Computed values

We ran CHGNet 0.3.0 (machine-learned potential) on HMnOI (Pmc21) and found that its volume is 18 Å^3/atom. We ran PBEsol on Sn2Si4C5Ge (Pmm2, no. 25) (external pressure of 15 GPa) and found that its volume is 12 Å^3/atom.